First-principles data

Compound & Case & Method & Remark & Result \\
\hline
β-Si₃N₄(0001) slab terminated by 6.0 NH₂ and 6.0 NH per square nanometer of surface & surface N atom (bonded to H and Si, and to Si of the adsorbate; donating an H bond to N; level with the adsorbate-free surface's top heavy atom) beside the adsorbed product of the step N-SiH3* + H → N-SiH2* + H2 (earlier: SiH3(NiPr2) binds at N-H and loses NiPr2 as HNiPr2), 0.67 nm⁻² coverage & PBEsol ΔSCF on r²SCAN+rVV10 geometries & its lab check passed, but had no case like this; the product may have lower forms & N 1s binding energy (referenced to the vacuum level of the adsorbate-free surface, calibrated to one measured line) 401.65 eV; XPS chemical shift of N 1s from the substrate component 1.10 eV \\
α-cristobalite SiO₂(101) slab with single (Q3) silanols at a coverage of 4.9 nm⁻² & N atom (in C6H19BHfN3O2; bonded to 2 C and Hf; one of 3 alike) of the adsorbed product of the step B-O-H* + Hf(NMe2)4 → B-O-Hf(NMe2)3* + HNMe2 (earlier: BCl3 binds at O-H and loses Cl as HCl, then H2O replaces the grafted group's Cl with OH, releasing HCl (twice)), 0.61 nm⁻² coverage & r²SCAN ΔSCF on r²SCAN+rVV10 geometries & its lab check passed, but had no case like this; the product may have lower forms & N 1s binding energy (referenced to the vacuum level of the adsorbate-free surface, calibrated to one measured line) 402.93 eV \\